Calculated properties

Calculations on Mg1 Se1 Te1 Zn1 in #25 ((001) in-plane biaxial strain of +0.5%) with PET-OMat-S (machine-learned potential) yield a total energy per atom referenced to zero strain of 0.235 meV/atom and an average of the two in-plane principal stresses (tension taken as positive) of 0.262 GPa.
Calculations on InAlSb2 in P-4m2 (-0.75% biaxial strain in the (001) plane) with DFT-LDA yield a total energy per atom referenced to zero strain of 0.811 meV/atom and an average of the two in-plane principal stresses (tension taken as positive) of -0.552 GPa.
Calculations on Cd1 S2 Zn1 in #156 ((101̄0) in-plane biaxial strain of +2.4%) with PET-OMat-S (machine-learned potential) yield a total energy per atom referenced to zero strain of 8.164 meV/atom and an average of the two in-plane principal stresses (tension taken as positive) of 2.333 GPa.
Calculations on Ge3 N8 Si3 in #44 (biaxially strained by +2% in the (001) plane, cell otherwise fixed) with DFT (PBEsol) yield a total energy per atom referenced to zero strain of 12.81 meV/atom and an average of the two in-plane principal stresses (tension taken as positive) of 10.59 GPa.